We ran a mean-field microkinetic model on r2SCAN+rVV10//rev-vdW-DF2 (worse than guessing on published processes) on the Ir(C2H4)2Cp/H2O thermal ALD process for Ir on Ir(211) (doses: 10 Pa for 2 s then 100 Pa for 10 s, with 5 s purges) (remark: this model missed its lab check; every site acts as a step edge in the model; the precursor already loosens a ligand as it lands; the model has no sink for the precursor's carbon, so any that stays limits growth; self-limited growth) and found that its net Ir growth per cycle (300 °C) is 7.8 atoms/nm² and its net Ir growth per cycle (400 °C) is 3.1 atoms/nm².